Simulation summary

Within HSE12s, the (100) surface of Cd2HgTe3 (space group Cmc21) (13.8 Å film) is found to have a calculated bandgap energy of 1.7 eV. Within HSE06, the laurionite-type SrHOI(0 1 0) surface (thickness t = 8.4 Å) is found to have a calculated minimum direct band gap of 4.507 eV.